First-principles data

We ran GGA-PBEsol on vacancy-ordered double perovskite rubidium hexachlorozirconate and found that its average electronic part of the relative permittivity is 2.826, its mean long-wavelength refractive index is 1.681 and its birefringence n∥ − n⊥ relative to the optic axis is 0.000.